{"formula": "monoclinic BaBiO3", "sg": "C2/m", "case": "electrons as charge carriers", "xc": "HSE06 + SOC", "Seebeck coefficient at 300 K and a carrier concentration of 1e+18 cm⁻³ [uV/K]": -355, "Seebeck coefficient at 300 K and a carrier concentration of 1e+19 cm⁻³ [uV/K]": -180, "Seebeck coefficient at 300 K and a carrier concentration of 1e+20 cm⁻³ [uV/K]": -66}
{"formula": "SrCaZnSbP", "sg": "Cmc21", "case": "electrons as charge carriers", "xc": "HSE06 + SOC", "Seebeck coefficient at 300 K and a carrier concentration of 1e+18 cm⁻³ [uV/K]": -484, "Seebeck coefficient at 300 K and a carrier concentration of 1e+19 cm⁻³ [uV/K]": -290, "Seebeck coefficient at 300 K and a carrier concentration of 1e+20 cm⁻³ [uV/K]": -115, "Seebeck coefficient at 300 K and a carrier concentration of 1e+21 cm⁻³ [uV/K]": -16}